Calculated properties

BaBi₂Pd₅ (space group #71) by r2SCAN → Bi NQCC (absolute value) 445 MHz, Bi NQR frequency ν_NQR (highest line) 70.6 MHz
AuHfPd (space group #12) by r2SCAN → unscreened Drude plasma frequency ħω_p 4.51 eV, minimum Drude plasma frequency over polarization directions 4.17 eV, ħω of the lowest plasmon 11.40 eV, solar energy absorption of an opaque layer 55 %, light transmittance τ_v of a 10 nm layer 33 %, hyperbolic bandwidth 0.00 eV
Bi₂SbY₃ (space group #164) by r2SCAN+rVV10 → shear modulus G 38.3 GPa, modulus of elasticity 95.3 GPa, Poisson's ratio 0.24, volumetric mass density 7.30 g cm⁻³, incompressibility K 62.3 GPa, universal anisotropy index (5G_V/G_R + K_V/K_R − 6) 1.1
GaPtRh₆ (space group #12) by r2SCAN → 46 component of the elastic stiffness tensor in Voigt notation 3.9 GPa
C₁₁H₁₁NO₄ (space group #4) by r2SCAN+rVV10 → formation enthalpy -0.3 eV atom⁻¹
O₆SbScTi (space group #163) by r2SCAN → electric field gradient (EFG) V_zz at oxygen nuclei 6.90 ×10²¹ V/m², quadrupole asymmetry parameter for oxygen 0.71, O NQCC (absolute value) 4.27 MHz, O NQR frequency ν_NQR (highest line) 1.19 MHz
SrSn3Se4 (space group Cmmm) by r2SCAN+rVV10 → d_NN(Sn–Se) 3.01 Å, d_NN(Sr–Se) 3.06 Å
InIrPtSc (space group #119) by r2SCAN → 450 nm reflectance 49 %, 550 nm reflectance 53 %, 633 nm reflectance 57 %, 650 nm reflectance 59 %
Hf₃Ni₄P₄ (space group #71) by r2SCAN → electric field gradient (EFG) V_zz at nickel nuclei 0.70 ×10²¹ V/m², quadrupole asymmetry parameter for nickel 0.59, Ni NQCC (absolute value) 2.74 MHz, Ni NQR frequency ν_NQR (highest line) 1.45 MHz
BiHgITe (space group #156) by r2SCAN+rVV10 → formation enthalpy -0.2 eV atom⁻¹
Am₂N₄Np (space group #55) by r2SCAN → maximum integrated spin magnetization within an atomic sphere 5.39 Bohr magnetons, energy of the lowest competing magnetic order relative to the lowest altermagnetic order -7.0 meV per magnetic atom
Li2Ca4Si4O13 (space group P-1) by r2SCAN → hydrostatic pressure coefficient of the energy gap 56.2 meV/GPa, theoretical change in band gap per unit volumetric strain -4.78 eV, theoretical hydrostatic deformation potential of the lowest direct gap (dE/d ln V) -4.77 eV, incompressibility K 85.0 GPa